silver interstitial in amorphous Ni50Zr50, seeded in the largest open-volume sites and relaxed, site-averaged; r2SCAN meta-GGA (remark: this method missed its lab check; a learned potential made the glass; single hops understate the barrier to diffusion); activation energy of the lowest-barrier elementary jump: 1.27 eV
sodium interstitial in amorphous W64B20N16, seeded in the largest open-volume sites and relaxed, site-averaged; RPBE on r2SCAN geometries (remark: the same calculation in r2SCAN missed its lab check; a learned potential made the glass; single hops understate the barrier to diffusion); activation energy of the lowest-barrier elementary jump: 1.51 eV; saddle-point energy of the lowest-barrier hop relative to bulk Na: 4.30 eV
antimony interstitial in amorphous Ta75Si25, seeded in the largest open-volume sites and relaxed, site-averaged; PBEsol on r2SCAN geometries (remark: the same calculation in r2SCAN missed its lab check; a learned potential made the glass; other atoms move most in some hops; single hops understate the barrier to diffusion); activation energy of the lowest-barrier elementary jump: 1.48 eV; saddle-point energy of the lowest-barrier hop relative to bulk Sb: 3.26 eV
an extra Nb atom in amorphous Pd80Si20, relaxed from the largest voids, mean over sites; r2SCAN meta-GGA (remark: this method missed its lab check; a learned potential made the glass; other atoms move most in some hops; single hops understate the barrier to diffusion); activation energy of the lowest-barrier elementary jump: 0.95 eV
boron interstitial in amorphous Ta50N32O18, seeded in the largest open-volume sites and relaxed, site-averaged; PBEsol on r2SCAN geometries (remark: the same calculation in r2SCAN missed its lab check; a learned potential made the glass; the glass settled further at some sites; single hops understate the barrier to diffusion); activation energy of the lowest-barrier elementary jump: 1.13 eV; saddle-point energy of the lowest-barrier hop relative to bulk B: 1.21 eV
platinum interstitial in amorphous Mo2C, seeded in the largest open-volume sites and relaxed, site-averaged; RPBE on r2SCAN geometries (remark: the same calculation in r2SCAN missed its lab check; a learned potential made the glass; other atoms move most in some hops; single hops understate the barrier to diffusion); activation energy of the lowest-barrier elementary jump: 1.87 eV; saddle-point energy of the lowest-barrier hop relative to bulk Pt: 2.61 eV
bismuth interstitial in amorphous Ta50Si20N30, seeded in the largest open-volume sites and relaxed, site-averaged; r2SCAN meta-GGA (remark: this method missed its lab check; a learned potential made the glass; single hops understate the barrier to diffusion); activation energy of the lowest-barrier elementary jump: 2.61 eV
gallium interstitial in amorphous Ru70Ta30, seeded in the largest open-volume sites and relaxed, site-averaged; RPBE on r2SCAN geometries (remark: the same calculation in r2SCAN missed its lab check; a learned potential made the glass; other atoms move most in some hops; single hops understate the barrier to diffusion); activation energy of the lowest-barrier elementary jump: 1.42 eV
an extra Bi atom in amorphous Ta40W35Si25, relaxed from the largest voids, mean over sites; PBEsol on r2SCAN geometries (remark: the same calculation in r2SCAN missed its lab check; a learned potential made the glass; other atoms move most in some hops; the glass settled further at some sites; some hops don't start from their lowest state; single hops understate the barrier to diffusion); activation energy of the lowest-barrier elementary jump: 1.44 eV; saddle-point energy of the lowest-barrier hop relative to bulk Bi: 4.52 eV
silicon interstitial in amorphous TaB2, seeded in the largest open-volume sites and relaxed, site-averaged; RPBE on r2SCAN geometries (remark: the same calculation in r2SCAN missed its lab check; a learned potential made the glass; a lower path may be missing; single hops understate the barrier to diffusion); activation energy of the lowest-barrier elementary jump: 1.33 eV; saddle-point energy of the lowest-barrier hop relative to bulk Si: 2.34 eV
potassium interstitial in amorphous Ru72B28, seeded in the largest open-volume sites and relaxed, site-averaged; RPBE on r2SCAN geometries (remark: the same calculation in r2SCAN missed its lab check; a learned potential made the glass; other atoms move most in some hops; single hops understate the barrier to diffusion); activation energy of the lowest-barrier elementary jump: 2.35 eV
V atom inserted into amorphous Pd80Si20, seeded in the largest open-volume sites and relaxed, site-averaged; r2SCAN meta-GGA (remark: this method missed its lab check; a learned potential made the glass; single hops understate the barrier to diffusion); activation energy of the lowest-barrier elementary jump: 0.91 eV